{"formula": "TaPt3", "sg": "Pmma", "xc": "r2SCAN meta-GGA", "spin polarization P of the electric current (P < 0 for minority spin) [%]": 0.0, "minimum plasma frequency over all directions [eV]": 2.67, "max. eigenvalue of the ωp tensor [eV]": 3.29, "electron mean free path–resistivity product λρ_0 [10⁻¹⁶ Ω m²]": 22.7, "ρλ figure of merit along the optimum axis [10⁻¹⁶ Ω m²]": 17.4, "ρλ figure of merit along the least favorable axis [10⁻¹⁶ Ω m²]": 29.1}
{"formula": "Mn5Si3-type Ti5Si3", "xc": "r2SCAN meta-GGA", "spin polarization P of the electric current (P < 0 for minority spin) [%]": 0.0, "minimum plasma frequency over all directions [eV]": 2.26, "max. eigenvalue of the ωp tensor [eV]": 3.13, "electron mean free path–resistivity product λρ_0 [10⁻¹⁶ Ω m²]": 21.8, "ρλ figure of merit along the optimum axis [10⁻¹⁶ Ω m²]": 16.0, "ρλ figure of merit along the least favorable axis [10⁻¹⁶ Ω m²]": 26.7}
{"formula": "Sr2PtGaGe2", "sg": "Fmmm, orthorhombic", "xc": "r2SCAN+rVV10", "spin polarization P of the electric current (P < 0 for minority spin) [%]": 0.0, "√⟨v_F²⟩ [10⁵ m/s]": 5.13, "minimum plasma frequency over all directions [eV]": 2.41, "electron mean free path–resistivity product λρ_0 [10⁻¹⁶ Ω m²]": 20.8, "ρλ figure of merit along the optimum axis [10⁻¹⁶ Ω m²]": 16.8, "ρλ figure of merit along the least favorable axis [10⁻¹⁶ Ω m²]": 38.8}
{"formula": "HgTl3", "sg": "R-3m, rhombohedral", "xc": "r2SCAN+rVV10", "spin polarization P of the electric current (P < 0 for minority spin) [%]": 0.0, "√⟨v_F²⟩ [10⁵ m/s]": 11.95, "minimum plasma frequency over all directions [eV]": 7.66, "electron mean free path–resistivity product λρ_0 [10⁻¹⁶ Ω m²]": 9.2, "ρλ figure of merit along the optimum axis [10⁻¹⁶ Ω m²]": 7.8, "ρλ figure of merit along the least favorable axis [10⁻¹⁶ Ω m²]": 10.1}
{"formula": "BaMg4Ge3", "sg": "P4/mmm, tetragonal", "xc": "r2SCAN meta-GGA", "spin polarization P of the electric current (P < 0 for minority spin) [%]": 0.0, "minimum plasma frequency over all directions [eV]": 1.01, "max. eigenvalue of the ωp tensor [eV]": 1.08, "electron mean free path–resistivity product λρ_0 [10⁻¹⁶ Ω m²]": 174.9, "ρλ figure of merit along the optimum axis [10⁻¹⁶ Ω m²]": 167.3, "ρλ figure of merit along the least favorable axis [10⁻¹⁶ Ω m²]": 192.2}
{"formula": "MnCoAs2", "sg": "P-3m1, trigonal", "xc": "r2SCAN meta-GGA", "spin polarization P of the electric current (P < 0 for minority spin) [%]": 65, "minimum plasma frequency over all directions [eV]": 4.26, "max. eigenvalue of the ωp tensor [eV]": 5.09, "electron mean free path–resistivity product λρ_0 [10⁻¹⁶ Ω m²]": 14.6, "ρλ figure of merit along the optimum axis [10⁻¹⁶ Ω m²]": 13.2, "ρλ figure of merit along the least favorable axis [10⁻¹⁶ Ω m²]": 18.5}
{"formula": "K2Mo3S3", "sg": "P-6m2", "xc": "r2SCAN+rVV10", "spin polarization P of the electric current (P < 0 for minority spin) [%]": 0.0, "√⟨v_F²⟩ [10⁵ m/s]": 3.26, "minimum plasma frequency over all directions [eV]": 0.79, "electron mean free path–resistivity product λρ_0 [10⁻¹⁶ Ω m²]": 36.7, "ρλ figure of merit along the optimum axis [10⁻¹⁶ Ω m²]": 14.7, "ρλ figure of merit along the least favorable axis [10⁻¹⁶ Ω m²]": 144.1}
{"formula": "Nb3Co2Rh4B6", "sg": "P1, triclinic", "xc": "r2SCAN meta-GGA", "spin polarization P of the electric current (P < 0 for minority spin) [%]": -2, "minimum plasma frequency over all directions [eV]": 1.53, "max. eigenvalue of the ωp tensor [eV]": 1.80, "electron mean free path–resistivity product λρ_0 [10⁻¹⁶ Ω m²]": 37.2, "ρλ figure of merit along the optimum axis [10⁻¹⁶ Ω m²]": 33.9, "ρλ figure of merit along the least favorable axis [10⁻¹⁶ Ω m²]": 40.9}
{"formula": "Ca2La3Ge3", "sg": "P63/mcm", "xc": "r2SCAN meta-GGA", "spin polarization P of the electric current (P < 0 for minority spin) [%]": 36, "minimum plasma frequency over all directions [eV]": 1.16, "max. eigenvalue of the ωp tensor [eV]": 1.35, "electron mean free path–resistivity product λρ_0 [10⁻¹⁶ Ω m²]": 120.5, "ρλ figure of merit along the optimum axis [10⁻¹⁶ Ω m²]": 117.9, "ρλ figure of merit along the least favorable axis [10⁻¹⁶ Ω m²]": 121.8}
{"formula": "YZn12", "sg": "I4/mmm", "xc": "DFT (PBE)", "spin polarization P of the electric current (P < 0 for minority spin) [%]": 0.0, "plasma frequency anisotropy (ωp,max − ωp,min) [eV]": 1.74}
{"formula": "TiGeSb", "sg": "P4/nmm, tetragonal", "xc": "r2SCAN meta-GGA", "spin polarization P of the electric current (P < 0 for minority spin) [%]": 0.0, "minimum plasma frequency over all directions [eV]": 2.34, "max. eigenvalue of the ωp tensor [eV]": 4.66, "electron mean free path–resistivity product λρ_0 [10⁻¹⁶ Ω m²]": 17.2, "ρλ figure of merit along the optimum axis [10⁻¹⁶ Ω m²]": 13.0, "ρλ figure of merit along the least favorable axis [10⁻¹⁶ Ω m²]": 48.2}
{"formula": "Li2RuSi", "sg": "P4/nmm, tetragonal", "xc": "r2SCAN meta-GGA", "spin polarization P of the electric current (P < 0 for minority spin) [%]": 0.0}